First-principles data

A surface Zn atom (bonded to 3 O, and to Cl of the adsorbate; 1.7 Å below the adsorbate-free surface's top heavy atom) beside intact adsorbed HfCl4 on clean a-InGaZnO$_{4}$ slab (coverage 0.86 per nm²) was studied in r2SCAN on r2SCAN+rVV10 geometries (remark: one small patch, and a learned potential made the glass), where its ground-state q$_{Bader}$(Zn) equals 1.25 e and its final-state Bader charge of Zn, including the core-hole charge equals 1.83 e.
Br on O's site in wurtzite ZnO (P63mc) (charge +1, atom: Zn with 3 O at 1.92 to 1.93 Å and 1 Br at 2.46 Å, 2.5 Å from the defect) was studied in r2SCAN, where its Zn Bader charge q (ground state) equals 1.21 e and its defect-induced change in the Bader charge on zinc equals -0.06 e.